DFT results

formula & system & theory & internuclear distance of the scissile Zr–N bond to the leaving group [Å] & imaginary frequency magnitude [1/cm] & zirconium–chlorine separation along the forming bond [Å] & attack angle relative to the bond to the leaving group [degrees] \\
\hline
first transition state in the aqueous cleavage of the Zr-N bond of ZrF3-NHZr(OH)3 (a cluster model of the oxidised surface of a nitride of Zr) by HCl & 3 further explicit waters, etchant at 1 mol/L, its parts already together, a path on which the metal first binds the new group; at this point: Zr-Cl forms & B3LYP-D4/C-PCM & 2.302 & 38 & 3.495 & 71 \\